When URb₂S₂Cl₄ (C2/m, #12) is calculated with r²SCAN+rVV10, the formation energy is -1.86 eV per atom.
When YPaS4 (C2/m) is calculated with r²SCAN+rVV10, the electrons per atom (filled shells, Y 4d) is 1.7, the electrons per atom (filled shells, Pa 6d) is 2.7, the electrons per atom (filled shells, Pa 5f) is 1.6, the band centre from the valence band top (filled shells, Pa 5f) is -1.34 eV, the electrons per atom (filled shells, S 3p) is 4.5 and the band centre from the valence band top (filled shells, S 3p) is -1.88 eV.
When Ag₃PS₄ (Pmn2₁, #31) is calculated with r2SCAN, the hole mass (along a) is 0.59 m_e, the hole mass (along b) is 1.2 m_e and the hole mass (along c) is 3.1 m_e.
When PdPbP₂O₇ (Pnma, #62) is calculated with r2SCAN, the elastic constant (C44) is 22.5 GPa, the elastic constant (C55) is 41.7 GPa and the elastic constant (C66) is 20.6 GPa.
When Bi₄Mg₂Ba₃ (C2/m, #12) is calculated with r²SCAN+rVV10, the sunlight absorbed by an opaque piece is 64 %, the daylight through a 10 nm film is 33 %, the width of hyperbolic range is 0.15 eV and the mean interband ε2 from 800 to 2500 nm is 1.8.
When Ca2La (Cm) is calculated with r2SCAN, the mean Bader charge (Ca) is 0.78 e and the mean Bader charge (La) is -1.20 e.
When MgBaSbF₇ (P2₁/c, #14) is calculated with r²SCAN+SOC, the valence spin splitting is 0.00 meV, the valence spin splitting coefficient α is 0.00 eV Å, the conduction spin splitting is 0.00 meV and the conduction spin splitting coefficient α is 0.00 eV Å.
We ran r2SCAN on Ti6GaGe (P-6m2) and found that its wavelength (dip in reflectance) is 660 nm and its reflectance (dip in reflectance) is 53 %.
When AlNiFeNb (F4̄3m, #216) is calculated with r2SCAN, the formation energy is -0.34 eV per atom.
We ran r2SCAN on InPt₂Ba₂ (C2/c, #15) and found that its nearest neighbours (Pt–Pt) is 2.77 Å, its nearest neighbours (Pt–In) is 2.82 Å and its nearest neighbours (Ba–Pt) is 3.30 Å.
We ran r2SCAN on IrV₂Ti (P4₂/mmc, #131) and found that its net magnetic moment is 0.00 μB per atom.
When ZnPt₅Sc₂ (Pbam, #55) is calculated with r2SCAN, the permittivity at 633 nm (ε1) is 14 and the permittivity at 633 nm (ε2) is 44.
When Pt₂Ca₂Si (C2/c, #15) is calculated with r2SCAN, the states at the Fermi level per eV per atom of its element (Ca 3d) is 0.30, the states at the Fermi level per eV per atom of its element (Pt 5d) is 0.20 and the states at the Fermi level per eV per atom of its element (Si 3p) is 0.55.
We ran r²SCAN+rVV10 on Cs3NdAc2Te6 (C2/m) and found that its electron mass (along b) is 0.45 m_e, its electron mass (at 4° from a) is 0.46 m_e and its electron mass (at 4° from the normal to the ab plane) is 0.63 m_e.
We ran r²SCAN+rVV10 on C15H10BrFO (P-1) and found that its mean electron effective mass is 4.90 electron masses.
When Ga₃CoCa (C2/m, #12) is calculated with r2SCAN, the mean Bader basin volume (Ca) is 14.1 Å³, the mean Bader basin volume (Co) is 15.3 Å³ and the mean Bader basin volume (Ga) is 19.5 Å³.
We ran r²SCAN shifted to the HSE06 gap on SrZnSnP₂O₈ (P1̄, #2) and found that its refractive index at 589 nm (at 33° from b) is 1.77, its refractive index at 589 nm (at 14° from c) is 1.79 and its refractive index at 589 nm (at 32° from a) is 1.83.
When Pt₇Hf (I4/mmm, #139) is calculated with r2SCAN, the states at the Fermi level is 0.91 per eV per atom.
When CaPd2Sb2 (I4/mmm) is calculated with r2SCAN, the wavelength (dip in reflectance) is 510 nm and the reflectance (dip in reflectance) is 42 %.
We ran r2SCAN on K3PaF7 (Cm) and found that its calculated least direct gap is 1.40 eV and its calculated band gap with spin-orbit coupling is 1.19 eV.
We ran r2SCAN on CsPdAlF6 (Pnma) and found that its hole mass (along a) is 2.5 m_e.
When YPd12Bi3 (P4/mmm) is calculated with r2SCAN, the shear modulus is 41.3 GPa, the Young's modulus is 113 GPa, the Poisson ratio is 0.37, the density is 12 g/cm³, the hydrostatic bulk modulus is 140 GPa and the universal anisotropy index is 0.27.
We ran HSE06 on BaGeAs₂ (I4̄2d, #122) and found that its calculated least direct gap is 1.01 eV and its calculated band gap with spin-orbit coupling is 0.53 eV.
We ran r2SCAN on recoil-free γ-ray resonance absorption by tin-119 in SnPd₄Sc (C2/m, #12) and found that its isomer shift against CaSnO3 or SnO2 (Sn) is 1.54 mm/s, its quadrupole splitting (Sn) is 0.61 mm/s, its field gradient Vzz (Sn) is -7.17 ×10²¹ V/m² and its field gradient's asymmetry (Sn) is 0.37.